Calculated properties

- KGaF4 (space group Cmc21): r²SCAN computed Eg (direct) 5.84 eV
- AgAlP2Se6 (space group P-31c), start: r²SCAN: G₀W₀@r2SCAN smallest direct quasiparticle gap from G0W0 on top of r2SCAN 2.35 eV, Eg,dir − Eg (G0W0 on r2SCAN) 0.09 eV
- La2InTe4 (space group I-42d): r2SCAN+rVV10 net spin moment 0.00 Bohr magnetons per atom
- LiTaOCl4 (space group I-4): HSE computed Eg (direct) 4.23 eV